{"formula": "monoclinic CeClMoO4", "sg": "#14", "xc": "r2SCAN+U", "other spins edge below the valence band top [eV]": 1.80, "other spins edge above the conduction band bottom [eV]": 0.02}
{"formula": "tetragonal Rb2MnBr5 (rubidium manganese bromide)", "sg": "#107", "xc": "r2SCAN+U+rVV10", "other spins edge below the valence band top [eV]": 0.35, "other spins edge above the conduction band bottom [eV]": 2.74}
{"formula": "hexagonal Ba5ClO15Os3", "sg": "#185", "xc": "r2SCAN", "other spins edge below the valence band top [eV]": 1.23, "other spins edge above the conduction band bottom [eV]": 0.03}
{"formula": "double perovskite lanthanum nickel manganite", "sg": "#14", "xc": "r2SCAN+U", "other spins edge below the valence band top [eV]": 0.59, "other spins edge above the conduction band bottom [eV]": 1.04}
{"formula": "Zn3Al2Cr12Se24", "sg": "I-4m2", "xc": "r2SCAN", "other spins edge below the valence band top [eV]": 0.15, "other spins edge above the conduction band bottom [eV]": 0.10}
{"formula": "orthorhombic BrClIPu", "sg": "#44", "xc": "r2SCAN+rVV10", "other spins edge below the valence band top [eV]": 1.32, "other spins edge above the conduction band bottom [eV]": 1.67}
{"formula": "rhombohedral Cs3Ac3PuO8 (cesium actinium plutonium oxide)", "sg": "#166", "xc": "r2SCAN+U", "other spins edge below the valence band top [eV]": 0.96, "other spins edge above the conduction band bottom [eV]": 0.41}
{"formula": "orthorhombic CsZnMoF6 (cesium zinc molybdenum fluoride)", "sg": "#74", "xc": "r2SCAN+U", "other spins edge below the valence band top [eV]": 1.32, "other spins edge above the conduction band bottom [eV]": 0.19}
{"formula": "monoclinic Br4I2K2Pa", "sg": "#12", "xc": "r2SCAN+rVV10", "other spins edge below the valence band top [eV]": 1.96, "other spins edge above the conduction band bottom [eV]": 0.51}
{"formula": "rhombohedral CaPuF6 (calcium plutonium fluoride)", "sg": "#166", "xc": "r2SCAN+U", "other spins edge below the valence band top [eV]": 2.11, "other spins edge above the conduction band bottom [eV]": 0.98}
{"formula": "monoclinic K2Np2VS6 (potassium neptunium vanadium sulfide)", "sg": "#12", "xc": "r2SCAN+rVV10", "other spins edge below the valence band top [eV]": 1.63, "other spins edge above the conduction band bottom [eV]": 0.87}
{"formula": "monoclinic CeZrF7 (cerium zirconium fluoride)", "sg": "#4", "xc": "r2SCAN+U", "other spins edge below the valence band top [eV]": 4.34, "other spins edge above the conduction band bottom [eV]": 0.65}